CCSD(T)//ωB97X-D3(BJ) run on the gas-phase ion-pair formation e⁻ + IrO2H2 → IrO2H⁺ + H⁻ + e⁻ (remark: not checked against measurements; some of this molecule's thresholds have a large triples correction) finished: 0 K thermochemical limit for the reaction = 11.80 eV
r²SCAN+rVV10 run on Hf0.5Zr0.5O2 (polar orthorhombic, Pca2_1) co-doped with La on 6.25% and Al on 6.25% of cation sites, with charge-compensating vacancies on 3.12% of the O sublattice, 0 GPa, one Hf14Zr14La2Al2O62 quasirandom supercell, lowest of the unconstrained ferroelectric switching paths found, 32 formula units (remark: the polar phase is strongly distorted) finished: transition-state cell volume normalized per cation site = 33.99 Å^3, computed VBM–CBM gap (at the transition state) = 4.07 eV
rev-vdW-DF2 run on SiHF3* -> SiF3* + H* on PtSi(011) with Si termination, in the b < a < c setting (remark: this method missed its lab check) finished: forward barrier E_a,fwd, referenced to the adsorbed reactant = 0.40 eV, transition-state level on the energy profile, with the gas-phase reactant as zero = 0.18 eV
ωB97M-V/SMD//B3LYP-D4 run on aqueous-phase silicon–nitrogen bond hydrolysis assisted by H3PO4 in silicon nitride modeled as the Si(NH2)2F-NHSiH3 cluster, plus 3 explicit H2O, etchant conc. 1 M, proceeding associatively (remark: this method missed its lab check; the change with temperature is unreliable; probably overstates the barrier, as another protonated group would leave first; ωB97M-V's Si-N barriers are far below those from measured etch rates) finished: overall free-energy barrier ΔG‡ (80 °C, largest climb from the reactants or any earlier minimum, even an off-pathway one) = 90.1 kJ/mol, log₁₀(k_TST/s⁻¹) per bond (80 °C, [etchant] = 1 M) = -0.5, overall free-energy barrier ΔG‡ (160 °C, largest climb from the reactants or any earlier minimum, even an off-pathway one) = 90.4 kJ/mol, log₁₀(k_TST/s⁻¹) per bond (160 °C, [etchant] = 1 M) = 2.1
r²SCAN+rVV10 run on amorphous Si3N4, surface groups: 4.3 NH2/nm² + 4.3 NH/nm², tricarbonyl(trimethylenemethane)ruthenium adsorbed on a full inhibitor layer of 2,2,6,6-tetramethyl-3,5-heptanedione (enol) (bound by Hthd + NH2* → C11H19O2* + NH3; 1.7 per nm²), less one molecule per cell,, in-plane cell area 1.16 nm² (remark: one patch of a glass that a learned potential made; the reference layer relaxed to a lower form; the slab has a lower form) finished: d_min(H_molecule–H_inhibitor) = 2.13 Å, Ru height of the precursor above the pristine layer's top heavy atom = -1.0 Å, net charge of the adsorbed molecule by Bader charge analysis = -0.03 e
RPBE//rev-vdW-DF2 run on TiBr4* + SiI3* -> TiBr3* + SiBrI3* on Si-terminated C54-TiSi2 (111) (remark: this method puts whole depositions too far uphill) finished: reaction energy E_rxn, non-interacting separate adsorbates = 0.61 eV
r²SCAN run on iridium (Ir) (Fm-3m, cubic), Sb replacing Ir at the coherent twin interface with (111) twin plane (remark: this method missed its lab check) finished: change in fault energy per 1% of sites, estimated for a dilute random solid solution = -5.4 mJ/m²
r²SCAN-D4//rev-vdW-DF2 run on solid C12H27B (SMILES CC(C)(C)B(C(C)(C)C)C(C)(C)C), molecular crystal, space group P63 (remark: the same calculation in rev-vdW-DF2 missed its lab check on differences between like compounds; melting and decomposition are ignored) finished: log10 of the 0 °C saturation vapor pressure in Pa = 2.3, log10 of the 25 °C saturation vapor pressure in Pa = 3.3, log10 of the 50 °C saturation vapor pressure in Pa = 4.2, log10 of the 100 °C saturation vapor pressure in Pa = 5.5, T_sub(P_vap = 1 Torr) = 270 K
PBEsol on HSE06 geometries run on IGZO (InGaZnO4) (P2/m, monoclinic), substitutional platinum impurity at the gallium site, Ga and Zn ordered in rows, charge +2, spin 1/2, about C1 symmetry, nucleus: Ga with 5 O at 1.85 to 2.17 Å, 3.45 Å from the atom with the most spin finished: ⁶⁹Ga quadrupole coupling constant = 19.8 MHz, spin density integrated over the atom's Voronoi cell = 0.011 electrons
LC-ωPBE-D3(BJ)/SMD//B3LYP-D4 run on reaction of OH⁻(aq) with the silicon nitride model cage Si4(NH)6 that breaks the Si–N bond of Si(OH)-NH at one corner (remaining corners terminated with H), plus 3 explicit H2O, etchant conc. 1 M, proceeding associatively (remark: this method missed its lab check; the change with temperature is unreliable; ωB97M-V's Si-N barriers are far below those from measured etch rates) finished: log₁₀(k_TST/s⁻¹) per bond (80 °C, [etchant] = 1 M) = 3.5
r²SCAN run on H interstitial near the amorphous HfO2/amorphous Al2O3 interface, distance to interface 2 = 0.3 Å, in a-Al2O3, CN(O) = 1 at q = +1, CN(Hf) = 2 at q = -1, E_F - E_VBM(a-HfO2) = 0, μ referenced to H2 molecules (remark: one site in one model; not checked against measurements) finished: E_form(q = 0) = 2.31 eV
HSE06-D3(BJ) on r²SCAN+rVV10 geometries run on one Ar atom on free-standing monolayer h-BN with a single N vacancy, the relaxed defect's two sides differ, and one is called the upper (remark: r2SCAN+rVV10 missed its lab check on the few such cases measured; partly strain, at r2SCAN+rVV10's lattice constant) finished: permeation transition-state energy relative to the gas phase = 8.72 eV, barrier to pass through the sheet from its physisorption well on the upper side = 8.83 eV
ωB97M-V//ωB97X-D3(BJ) run on gas-phase dissociation YHEt2⁺ (rearranged) → YHEt + C2H5⁺ (remark: not checked against measurements) finished: ΔE of dissociation at 0 K = 3.58 eV
PBE0-D3(BJ)//ωB97X-D3(BJ) run on the product complex of the gas-phase protolysis Rh(C2H4)2Cp + HI → Rh(C2H4)2I + CpH, singlet (remark: not checked against measurements) finished: enthalpy change from the free reactants at 298 K = -33.9 kJ/mol
rev-vdW-DF2 run on CH2CNHCH2/Co(0001) (remark: this method missed its lab check) finished: ΔE_f (vs. CH4(g), NH3(g), H2(g)) = 3.17 eV
rev-vdW-DF2 run on SiHN(C(CH3)(NCH(CH3)2))(CH(CH3)2)* → SiN(C(CH3)(NCH(CH3)2))(CH(CH3)2)* + H* on the Co/Si-terminated CoSi(100) surface (remark: not checked against measurements) finished: reaction energy E_rxn, non-interacting separate adsorbates = 0.23 eV
r²SCAN run on interstitial C at the Σ3 (112)[1-10] symmetric tilt grain boundary in L12 Al3Sc, most stable interstitial site, one solute atom per 1.64 nm² (remark: not checked against measurements) finished: segregation energy relative to an interstitial site in bulk Al3Sc (negative = favourable) = -0.79 eV
optB88-vdW//rev-vdW-DF2 run on splitting of adsorbed CO into adsorbed carbon and oxygen atoms on the molybdenum (110) surface already carrying 8.9 carbon atoms per square nanometer, slab cell with a surface area of 1.12 nm² (remark: the same calculation in rev-vdW-DF2 missed its lab check on clean surfaces' barriers; the layer has a lower arrangement that the search missed; the surface itself rearranges; the layer rearranges into a higher form than its reference, and a lower one may exist; may include a further rebuilding of the surface) finished: coverage-induced shift of the transition-state energy from its clean-surface value, both relative to the gas phase = -0.42 eV
r²SCAN+rVV10//rev-vdW-DF2 run on COH(ads) → CO(ads) + H(ads) on the Rh(211) surface (remark: not checked against measurements; the slab's lower magnetic state isn't used) finished: reaction energy E_rxn, non-interacting separate adsorbates = -0.94 eV
DD-r²SCAN run on zinc-blende SiGe (F-43m), interstitial Ge, an ordered alloy, net spin 1 μB at charge +1 and 0 μB at charge 0, in a metastable form at charge +1 (remark: one charge is never the lowest (negative U); the same atoms are lower as another defect; such values missed their lab check) finished: vertical photoluminescence energy for electron capture at charge +1 = 0.53 eV, vertical optical transition energy for hole ionization at q = +1 = 0.57 eV
optB88-vdW//r²SCAN+rVV10 run on bare tungsten(110), bis(tert-butylimido)bis(dimethylamido)molybdenum adsorbed on a full inhibitor layer of aniline (bound by aniline → C6H6N* + ½ H2; 2.0 per nm²), less one molecule per cell,, in-plane cell area 1.48 nm² (remark: not checked against measurements) finished: non-dissociative adsorption energy (negative if bound) = -2.26 eV
HSE06-D3(BJ)//r²SCAN+rVV10 run on amorphous SiO2 with a surface OH density of 4.1 nm⁻², etch step (*O)2SiF2 + CHF3(g) → (*O)SiF3 + *OCHF2 (CHF3 breaking the Si-O back bond; once the site has reacted with 1 HF), reacting Si: initial d(Si-F) = 1.57, 1.58 Å, d(Si-O) = 1.60, 1.61 Å, 1.61 Å bond broken, 1.45 nm² supercell (remark: one patch of a glass that a learned potential made; one site of one small amorphous model; the surface is metastable, as it has a lower form) finished: computed E_gap (thin slab, incl. surface states, before reaction) = 7.42 eV, E_HOMO − E_vac of the slab before reaction = -8.96 eV, vacuum-referenced lowest unoccupied eigenvalue of the slab prior to the step = -1.54 eV, computed post-reaction thin-slab bandgap (products adsorbed, surface states included) = 7.48 eV
PBEsol ΔSCF on r²SCAN+rVV10 geometries run on (-111)-oriented monoclinic HfO2 with a hydroxylated surface holding 2.3 terminal OH, 2.3 bridged OH and 2.3 H2O per square nanometre, O atom (in C2H3O2; bonded to C; accepting 3 H bonds from O) of reacted acetic acid (split into C2H3O2 (on Hf) and H (on O)), surface concentration Γ = 0.76 nm⁻² (remark: its lab check passed, but had no case like this; other products may be lower) finished: BE(O 1s) relative to E_vac of the surface prior to adsorption (single-line experimental calibration) = 536.76 eV, O 1s chemical shift referenced to the substrate's own O 1s line = 1.87 eV
scalar-relativistic MP2 run on an isolated pair of neutral Tc and Ba atoms, lowest electronic state found, classical scattering by the repulsive part of the potential, by centre-of-mass energy (remark: not checked against measurements; less sure, as one determinant describes the pair poorly; far from CCSD(T), as second order isn't enough) finished: momentum-transfer cross section at 100 eV = 5.33 Å², momentum-transfer cross section at 300 eV = 3.51 Å², momentum-transfer cross section at 1000 eV = 1.97 Å², momentum-transfer cross section at 3000 eV = 1.07 Å²
r²SCAN ΔSCF run on amorphous HfO2 and amorphous SiO2 between TiN(001) electrodes with 1.7 more O per nm², Ti atom (bonded to 1 O at 1.89 Å and 6 N at 2.05 to 2.34 Å; bonded to the added O; 2.1 Å into the electrode from the electrode's outer plane against the amorphous HfO2) at interstitial O (3.2 Å into the electrode from the electrode's outer plane against the amorphous HfO2) in a stack (remark: atoms' shifts narrowly missed their lab check; one small model of the interface) finished: binding energy of the titanium 2p3/2 core level from the Fermi energy, calibrated using one experimental line = 455.32 eV, Ti 2p XPS chemical shift from the mean line of the electrode interior in the defect-free stack = 0.19 eV
r²SCAN run on amorphous multicomponent oxide with In, Ga and Zn cations in a mole ratio of 5:1:3, O atom (bonded to 3 In and 1 Zn; 2.77 Å from the defect) (the 3rd highest in shift of 3 such) at interstitial H (charge -1; as H on metal; nearest metals In at 2.0 Å, In at 2.0 Å, Zn at 2.4 Å, Zn at 2.8 Å and In at 3.6 Å) (remark: not checked against measurements; a learned potential made the glass; usually not the lowest form at this charge; without the cell's charged background, about 0.2 eV higher per unit of positive charge; with the core hole its sign may differ) finished: initial-state contribution to the O 1s binding energy shift from the average over O atoms in the defect-free film = -0.21 eV, O 1s binding energy shift without final-state effects, relative to the same atom in the absence of the defect = -0.01 eV
rev-vdW-DF2//r²SCAN+rVV10 run on bare ruthenium(0001), HfCl4 adsorbed on a full inhibitor layer of trichloro(propyl)silane (bound by Si(nPr)Cl3 → SiC3H7Cl* + 2 Cl*; 1.3 per nm²), less one molecule per cell,, in-plane cell area 1.57 nm² (remark: not checked against measurements) finished: non-dissociative adsorption energy (negative if bound) = -2.50 eV
scalar-relativistic r²SCAN run on an isolated pair of neutral N and Sb atoms, lowest electronic state found, classical scattering by the repulsive part of the potential, Sb striking N at rest, by laboratory energy (remark: not checked against measurements) finished: nuclear stopping cross section per target atom at a projectile energy of 969 eV = 546 eV Å², nuclear stopping cross section per target atom at a projectile energy of 2908 eV = 938 eV Å², nuclear stopping cross section per target atom at a projectile energy of 9693 eV = 1520 eV Å², nuclear stopping cross section per target atom at a projectile energy of 29078 eV = 2010 eV Å²
a collision-limit estimate on CCSD(T)//PBE0-D3(BJ) run on the gas-phase reaction Ti(MeCp)Br3 → Ti(MeCp)Br2 + Br (remark: not checked against measurements) finished: log10 of an upper bound on the high-pressure rate constant in s⁻¹ at 200 °C = -15.5, log10 of an upper bound on the high-pressure rate constant in s⁻¹ at 300 °C = -9.7, log10 of an upper bound on the high-pressure rate constant in s⁻¹ at 400 °C = -5.7
r²SCAN+rVV10 run on single Ru adatom on TiN(111), with a full layer of O in the places of the next N, and H on one O in three, unreacted with the surface (remark: this method missed its lab check; rests on an intact structure that is metastable against reacting with the surface; an idealized termination) finished: adatom binding energy E_b, free-atom reference (positive = bound) = 1.71 eV
r²SCAN run on amorphous multicomponent oxide with In, Ga and Zn cations in a mole ratio of 5:1:6, In atom (neighbours O at 2.06, 2.12, 2.15, 2.17, 2.17 and 2.27 Å; nearest metal In at 3.11 Å; 3.91 Å from the defect) at an O vacancy (charge +1; the missing O was bonded to 1 In and 3 Zn; nearest metals Zn at 1.8 Å, In at 2.0 Å, Zn at 2.5 Å, Zn at 2.8 Å and Zn at 3.7 Å) (remark: not checked against measurements; a learned potential made the glass; it may ionize in a larger cell; this method's Ga and In couplings were 30 to 70% too small in two measured radicals; the isotropic part lacks core polarization; this form is never the stable one in HSE06) finished: ¹¹⁵In isotropic hyperfine coupling constant = 41.9 MHz, principal hyperfine parameter A_ii of ¹¹⁵In (smallest in magnitude) = 39.9 MHz, principal hyperfine parameter A_ii of ¹¹⁵In (second largest in magnitude) = 40.5 MHz, strongest principal hyperfine coupling to the indium-115 nucleus = 45.3 MHz
LAK on r²SCAN geometries run on a-In-Ga-O (cation ratio In:Ga = 2:1), O atom (bonded to 4 In; 2.64 Å from the defect) at interstitial H (charge -1; as H on metal; nearest metals In at 1.9 Å, In at 1.9 Å, In at 2.8 Å, In at 3.0 Å and In at 3.3 Å) (remark: such values missed their lab check; a learned potential made the glass; usually not the lowest form at this charge; includes a lasting rearrangement of the glass) finished: ¹⁷O NMR quadrupolar coupling parameter C_Q = 2.29 MHz